Computed values

We ran r²SCAN on ZnSe [R3m] (remark: signs depend on the cell's orientation) and found that its ionic part of the EO coefficient r<sub>33</sub> is -0.26 pm/V, its ionic part of the EO coefficient r<sub>13</sub> is 0.21 pm/V, its ionic part of the EO coefficient r<sub>51</sub> is 0.18 pm/V and its ionic part of the EO coefficient r<sub>22</sub> is -0.03 pm/V.
When K6MgO4 [P63mc] is calculated with r²SCAN (remark: signs depend on the cell's orientation), the ionic part of the EO coefficient r<sub>33</sub> is 0.63 pm/V, the ionic part of the EO coefficient r<sub>13</sub> is 0.39 pm/V and the ionic part of the EO coefficient r<sub>51</sub> is -0.48 pm/V.
When HP-Bi<sub>2</sub>O<sub>3</sub> [P31c] is calculated with r²SCAN (remark: signs depend on the cell's orientation), the ionic part of the EO coefficient r<sub>33</sub> is 7.52 pm/V, the ionic part of the EO coefficient r<sub>51</sub> is -2.39 pm/V, the ionic part of the EO coefficient r<sub>13</sub> is -1.56 pm/V and the ionic part of the EO coefficient r<sub>11</sub> is 1.01 pm/V.
We ran r²SCAN on kesterite-type Cu2ZnGeS4 (remark: signs depend on the cell's orientation) and found that its ionic part of the EO coefficient r<sub>41</sub> is 0.72 pm/V, its ionic part of the EO coefficient r<sub>63</sub> is 0.58 pm/V, its ionic part of the EO coefficient r<sub>51</sub> is 0.27 pm/V and its ionic part of the EO coefficient r<sub>13</sub> is -0.08 pm/V.
When chalcopyrite MgGeAs<sub>2</sub> is calculated with r²SCAN (remark: signs depend on the cell's orientation), the ionic part of the EO coefficient r<sub>63</sub> is 0.97 pm/V and the ionic part of the EO coefficient r<sub>41</sub> is 0.80 pm/V.
When In<sub>2</sub>Te<sub>2</sub>Se [I4<sub>1</sub>md] is calculated with r2SCAN and r2SCAN+rVV10 (remark: signs depend on the cell's orientation), the ionic part of the EO coefficient r<sub>33</sub> is -0.68 pm/V, the ionic part of the EO coefficient r<sub>13</sub> is 0.62 pm/V and the ionic part of the EO coefficient r<sub>51</sub> is -0.93 pm/V.
We ran r2SCAN and r2SCAN+rVV10 on Sr<sub>9</sub>As<sub>4</sub>S<sub>15</sub> [R3m] (remark: signs depend on the cell's orientation) and found that its ionic part of the EO coefficient r<sub>33</sub> is 2.19 pm/V, its ionic part of the EO coefficient r<sub>51</sub> is 1.12 pm/V, its ionic part of the EO coefficient r<sub>13</sub> is 0.83 pm/V and its ionic part of the EO coefficient r<sub>22</sub> is 0.48 pm/V.
When CdIn<sub>2</sub>Se<sub>4</sub> [I-42m] is calculated with r2SCAN and r2SCAN+rVV10 (remark: signs depend on the cell's orientation), the ionic part of the EO coefficient r<sub>41</sub> is 0.52 pm/V and the ionic part of the EO coefficient r<sub>63</sub> is 0.61 pm/V.
We ran r²SCAN on ScNbNi<sub>2</sub>Sn<sub>2</sub> [R3m] (remark: signs depend on the cell's orientation) and found that its ionic part of the EO coefficient r<sub>33</sub> is 0.62 pm/V, its ionic part of the EO coefficient r<sub>22</sub> is -0.50 pm/V, its ionic part of the EO coefficient r<sub>13</sub> is -0.12 pm/V and its ionic part of the EO coefficient r<sub>51</sub> is -0.28 pm/V.
We ran r²SCAN on Ti2Pt2AlSb [I-42d] (remark: signs depend on the cell's orientation) and found that its ionic part of the EO coefficient r<sub>63</sub> is 0.53 pm/V and its ionic part of the EO coefficient r<sub>41</sub> is 0.49 pm/V.
When MgInGaSe<sub>4</sub> [I-4] is calculated with r2SCAN and r2SCAN+rVV10 (remark: signs depend on the cell's orientation), the ionic part of the EO coefficient r<sub>41</sub> is 0.76 pm/V, the ionic part of the EO coefficient r<sub>63</sub> is 0.07 pm/V, the ionic part of the EO coefficient r<sub>13</sub> is 0.24 pm/V and the ionic part of the EO coefficient r<sub>51</sub> is -0.05 pm/V.
When MgCO<sub>3</sub> [P321] is calculated with r²SCAN (remark: signs depend on the cell's orientation), the ionic part of the EO coefficient r<sub>11</sub> is -0.15 pm/V and the ionic part of the EO coefficient r<sub>41</sub> is 0.34 pm/V.
We ran r²SCAN on Mg<sub>4</sub>B<sub>6</sub>O<sub>13</sub> [I-43m] (remark: signs depend on the cell's orientation) and found that its ionic part of the EO coefficient r<sub>41</sub> is 0.19 pm/V.
We ran r2SCAN and r2SCAN+rVV10 on Ba<sub>2</sub>BiInSe<sub>5</sub> [Cmc2<sub>1</sub>] (remark: signs depend on the cell's orientation) and found that its ionic part of the EO coefficient r<sub>51</sub> is -3.97 pm/V, its ionic part of the EO coefficient r<sub>42</sub> is -0.37 pm/V, its ionic part of the EO coefficient r<sub>33</sub> is -0.81 pm/V, its ionic part of the EO coefficient r<sub>13</sub> is -0.43 pm/V and its ionic part of the EO coefficient r<sub>23</sub> is 0.45 pm/V.
We ran r²SCAN on Ag<sub>3</sub>PS<sub>4</sub> [Pmn2<sub>1</sub>] (remark: signs depend on the cell's orientation) and found that its ionic part of the EO coefficient r<sub>33</sub> is 2.32 pm/V, its ionic part of the EO coefficient r<sub>13</sub> is -2.27 pm/V, its ionic part of the EO coefficient r<sub>51</sub> is -1.46 pm/V, its ionic part of the EO coefficient r<sub>23</sub> is -0.98 pm/V and its ionic part of the EO coefficient r<sub>42</sub> is -0.66 pm/V.
We ran r²SCAN on BaCaGa4O8 [Imm2] (remark: signs depend on the cell's orientation) and found that its ionic part of the EO coefficient r<sub>51</sub> is -1.13 pm/V, its ionic part of the EO coefficient r<sub>13</sub> is -0.95 pm/V, its ionic part of the EO coefficient r<sub>33</sub> is 0.53 pm/V, its ionic part of the EO coefficient r<sub>42</sub> is -0.50 pm/V and its ionic part of the EO coefficient r<sub>23</sub> is -0.46 pm/V.
We ran r²SCAN on NaB(OH)<sub>4</sub> [P2<sub>1</sub>2<sub>1</sub>2<sub>1</sub>] (remark: signs depend on the cell's orientation) and found that its ionic part of the EO coefficient r<sub>52</sub> is 0.58 pm/V, its ionic part of the EO coefficient r<sub>41</sub> is 0.37 pm/V and its ionic part of the EO coefficient r<sub>63</sub> is 0.29 pm/V.
When MgCdSe2 [I-42d] is calculated with r2SCAN and r2SCAN+rVV10 (remark: signs depend on the cell's orientation), the ionic part of the EO coefficient r<sub>63</sub> is -0.62 pm/V and the ionic part of the EO coefficient r<sub>41</sub> is -0.30 pm/V.
When AgGaO<sub>2</sub> [Pna2<sub>1</sub>] is calculated with r²SCAN (remark: signs depend on the cell's orientation), the ionic part of the EO coefficient r<sub>33</sub> is -3.50 pm/V, the ionic part of the EO coefficient r<sub>23</sub> is -2.06 pm/V, the ionic part of the EO coefficient r<sub>42</sub> is -0.13 pm/V, the ionic part of the EO coefficient r<sub>13</sub> is 0.44 pm/V and the ionic part of the EO coefficient r<sub>51</sub> is 1.36 pm/V.
When Ba4SnTe5 [I4] is calculated with r2SCAN and r2SCAN+rVV10 (remark: signs depend on the cell's orientation), the ionic part of the EO coefficient r<sub>33</sub> is -4.41 pm/V, the ionic part of the EO coefficient r<sub>51</sub> is -4.43 pm/V, the ionic part of the EO coefficient r<sub>13</sub> is -0.53 pm/V and the ionic part of the EO coefficient r<sub>41</sub> is 0.55 pm/V.
We ran r²SCAN on Ba<sub>2</sub>BiVO<sub>6</sub> [Cmc2<sub>1</sub>] (remark: signs depend on the cell's orientation) and found that its ionic part of the EO coefficient r<sub>13</sub> is 1.65 pm/V, its ionic part of the EO coefficient r<sub>42</sub> is 1.59 pm/V, its ionic part of the EO coefficient r<sub>23</sub> is 1.16 pm/V, its ionic part of the EO coefficient r<sub>51</sub> is 0.72 pm/V and its ionic part of the EO coefficient r<sub>33</sub> is 0.56 pm/V.
We ran r²SCAN on Ca<sub>2</sub>La<sub>2</sub>MgTi<sub>3</sub>O<sub>12</sub> [P1] (remark: signs depend on the cell's orientation) and found that its ionic part of the EO coefficient r<sub>11</sub> is 47.9 pm/V, its ionic part of the EO coefficient r<sub>12</sub> is -21.5 pm/V, its ionic part of the EO coefficient r<sub>22</sub> is 15.6 pm/V, its ionic part of the EO coefficient r<sub>62</sub> is 10.5 pm/V, its ionic part of the EO coefficient r<sub>31</sub> is 10.0 pm/V and its ionic part of the EO coefficient r<sub>42</sub> is 4.29 pm/V.
When In<sub>4</sub>P<sub>6</sub>N<sub>12</sub>S [Cm] is calculated with r²SCAN (remark: signs depend on the cell's orientation), the ionic part of the EO coefficient r<sub>11</sub> is -6.17 pm/V, the ionic part of the EO coefficient r<sub>21</sub> is -4.61 pm/V, the ionic part of the EO coefficient r<sub>31</sub> is -2.86 pm/V, the ionic part of the EO coefficient r<sub>51</sub> is -1.86 pm/V, the ionic part of the EO coefficient r<sub>13</sub> is -1.15 pm/V and the ionic part of the EO coefficient r<sub>62</sub> is -1.57 pm/V.
We ran r²SCAN on SrGeTeO<sub>6</sub> [P312] (remark: signs depend on the cell's orientation) and found that its ionic part of the EO coefficient r<sub>22</sub> is 0.25 pm/V and its ionic part of the EO coefficient r<sub>41</sub> is 0.04 pm/V.
We ran r²SCAN on beta-SrAl<sub>2</sub>O<sub>4</sub> [P6<sub>3</sub>] (remark: signs depend on the cell's orientation) and found that its ionic part of the EO coefficient r<sub>41</sub> is 0.51 pm/V, its ionic part of the EO coefficient r<sub>33</sub> is -0.46 pm/V, its ionic part of the EO coefficient r<sub>13</sub> is -0.21 pm/V and its ionic part of the EO coefficient r<sub>51</sub> is 0.23 pm/V.
When MgCdS<sub>2</sub> [R3m] is calculated with r²SCAN (remark: signs depend on the cell's orientation), the ionic part of the EO coefficient r<sub>22</sub> is -0.44 pm/V, the ionic part of the EO coefficient r<sub>33</sub> is -0.03 pm/V, the ionic part of the EO coefficient r<sub>13</sub> is -0.41 pm/V and the ionic part of the EO coefficient r<sub>51</sub> is -0.32 pm/V.
When Mg<sub>4</sub>TeSe<sub>3</sub> [R3m] is calculated with r2SCAN and r2SCAN+rVV10 (remark: signs depend on the cell's orientation), the ionic part of the EO coefficient r<sub>13</sub> is -0.23 pm/V, the ionic part of the EO coefficient r<sub>22</sub> is 0.49 pm/V, the ionic part of the EO coefficient r<sub>51</sub> is -0.35 pm/V and the ionic part of the EO coefficient r<sub>33</sub> is 0.93 pm/V.
When half-Heusler TiRhSb [F-43m] is calculated with r²SCAN (remark: signs depend on the cell's orientation), the ionic part of the EO coefficient r<sub>41</sub> is -1.07 pm/V.
When SiSe<sub>2</sub> [I-42d] is calculated with r2SCAN and r2SCAN+rVV10 (remark: signs depend on the cell's orientation), the ionic part of the EO coefficient r<sub>41</sub> is -0.89 pm/V and the ionic part of the EO coefficient r<sub>63</sub> is -0.43 pm/V.
When MgHfO3 [R3c] is calculated with r²SCAN (remark: signs depend on the cell's orientation), the ionic part of the EO coefficient r<sub>33</sub> is 5.41 pm/V, the ionic part of the EO coefficient r<sub>22</sub> is -1.12 pm/V, the ionic part of the EO coefficient r<sub>51</sub> is 0.92 pm/V and the ionic part of the EO coefficient r<sub>13</sub> is -0.54 pm/V.
We ran r²SCAN on Mg<sub>3</sub>HgS<sub>4</sub> [Pmn2<sub>1</sub>] (remark: signs depend on the cell's orientation) and found that its ionic part of the EO coefficient r<sub>33</sub> is 0.66 pm/V, its ionic part of the EO coefficient r<sub>13</sub> is -0.71 pm/V, its ionic part of the EO coefficient r<sub>51</sub> is -0.55 pm/V, its ionic part of the EO coefficient r<sub>23</sub> is -0.42 pm/V and its ionic part of the EO coefficient r<sub>42</sub> is -0.35 pm/V.
We ran r²SCAN on ScAl3N4 [Cm] (remark: signs depend on the cell's orientation) and found that its ionic part of the EO coefficient r<sub>23</sub> is -0.61 pm/V, its ionic part of the EO coefficient r<sub>42</sub> is -0.47 pm/V, its ionic part of the EO coefficient r<sub>53</sub> is -0.52 pm/V, its ionic part of the EO coefficient r<sub>31</sub> is -0.42 pm/V, its ionic part of the EO coefficient r<sub>11</sub> is -0.61 pm/V and its ionic part of the EO coefficient r<sub>33</sub> is 0.55 pm/V.